Compound; Space group; Case; Method; Remark; Result
AlInCu2S3Se; P1, No. 1; Hg_Cu center (site 1 of 2), 1/8 substitution; hybrid DFT (HSE06); -; "computed width of the largest electronic gap close to EF 1.321 eV; computed E_gap (HOMO-LUMO) 0.000 eV"
Bi2In2CuAg; F222, No. 22; Bi_Ag^× center, 36-atom host supercell; DFT (PBEsol); -; electronic DOS in a window of about ±0.4 eV centered on the Fermi energy 0.378 states/eV per atom
Nb2B3; C2/c; Al substituting for B (site 1 of 3), 1 in 30; DFT (r2SCAN); -; electronic DOS in a window of about ±0.4 eV centered on the Fermi energy 0.279 states/eV per atom
Al2In2N3As; Pm, No. 6; V_Al^× center (site 3 of 4), 32-atom supercell, elemental reference states; DFT (PBEsol); -; ΔEf 5.3 eV
Sc4Ru3Ga; R-3m; (10-10) surface, 3.9 Å film; r2SCAN+SOC; doubtful: it includes the strain energy of another functional's geometry; γ_surf 1.8 J/m²
Pb2HgS2I2; C2/m; (010) surface, 6.6 Å film; DFT (r2SCAN); -; γ_surf 0.3 J/m²
CuNiSbS3; P212121; (010) surface, 3.7 Å film; DFT (r2SCAN); -; computed minimum direct energy gap 0.325 eV
Sc2Se3; -; Pb_Sc center in a sheet, 1/14 substitution; HISS; doubtful; IP 7.0 eV